Computed values

rev-vdW-DF2 gives the transition state for inward diffusion of O at CoSi(100) with mixed Co/Si termination (most weakly bound O adatom at a coverage of 10.3 atoms/nm² (8 per cell), the rest remaining adsorbed, between its most stable surface site and its most stable subsurface site within 2.15 Å of the surface) (remark: the highest saddle may be that of a move along the surface; the saddle leads to a state with another adatom moved) a largest displacement of a host atom (in the cell, from all its O atoms together) of 1.33 Å and a strain energy of the host lattice (in the cell, from all its O atoms together) of 3.93 eV.
ωB97X-D3(BJ) gives the gas-phase oxidative addition Ru(cod)(CO)2 + H2O → RuH(cod)(OH)(CO)2 (cod: 1,5-cyclooctadiene) a reaction entropy at 298 K and 1 bar of -155.8 J/(mol K) and a zero-point contribution to the reaction enthalpy of 6.9 kJ/mol.
r2SCAN ΔSCF on r2SCAN+rVV10 geometries gives a Cl atom (bonded to Zr; one of 2 alike) of intact adsorbed ZrCl4 on β-Si₃N₄(101̄0) termination carrying 4.5 NH₂ + 4.5 NH per nm² (at a coverage of 0.76/nm²) (remark: not checked against measurements) a core-level Cl 2p3/2 binding-energy shift (relative to Cl bonded to Zr in gaseous ZrCl4) of -3.76 eV, an initial-state part of the Cl 2p3/2 shift (relative to Cl bonded to Zr in gaseous ZrCl4) of -2.77 eV and a final-state (screening) part of the Cl 2p3/2 shift (relative to Cl bonded to Zr in gaseous ZrCl4) of -0.99 eV.
r2SCAN+rVV10 predicts that NO on C-type (bixbyite) Y₂O₃(111) after fluorination to 3.1 bridging F per square nanometre (coverage 0.52 × 10¹⁴ cm⁻², molecular state) has a shortest bond from adsorbate N to surface Y of 2.78 Å and a largest change in N-O bond length on adsorption of 0.009 Å.
HSE gives an N vacancy near the interface of SiO2 on GaN(1-100) (0.5 Å into the GaN from interface 1, at a site bonded to 3 Ga + 1 Si) (remark: one site in one model; includes a wider rearrangement of the stack; the carrier is trapped on other atoms nearby; this method missed its lab check; includes rebonding) a vertical level above valence band of GaN (charge 0 to +1) of 1.76 eV, a relaxation energy after the vertical transition (charge 0 to +1) of 1.17 eV and a mass-weighted displacement ΔQ between the charge states (+1/0) of 4.4 amu^½ Å.
harmonic transition-state theory on RPBE//rev-vdW-DF2 gives AlH(CH₃)(ads) → Al(CH₃)(ads) + H(ads) on Al/Cu-terminated θ-CuAl₂(101) a log10 of the forward rate constant in s⁻¹ (200 °C) of 10.7, a log10 of the forward rate constant in s⁻¹ (300 °C) of 11.1, a log10 of the forward rate constant in s⁻¹ (400 °C) of 11.5 and a log10 of the backward rate constant in s⁻¹ (300 °C, per site at unit coverages) of 9.0.
rev-vdW-DF2//r2SCAN+rVV10 predicts that the reaction CoCl2(CO)* + CO(g) → CoCl2(CO)2* at a top Co atom (originally bonded to 5 O) on (100)-oriented CoO with a clean surface (1.42 nm² supercell) (remark: not checked against measurements; a state is an ion pair, not a neutral adsorbed molecule; a state may be metastable; another spin state is close in energy; its electronic state is in doubt) has a reaction energy of the ligand's uptake of -1.16 eV.
HSE predicts that Mg_{Si}-Cuᵢ in low quartz (SiO₂) (charge +2, spin 3/2, about C1 symmetry, nucleus: O with 1 Si at 1.68 Å and 1 Mg at 1.95 Å, with the most spin) has an isotropic ¹⁷O hyperfine coupling a of -14.6 MHz, an axial ¹⁷O hyperfine coupling b (A∥ = a + 2b) of -43.1 MHz, a quadrupole coupling eQVzz/h of ¹⁷O of -14.7 MHz, a field-gradient asymmetry η of 0.45, a net spin on the atom (in its Voronoi cell) of 0.862 electrons and a net s spin on the atom (in its PAW sphere) of 0.012 electrons.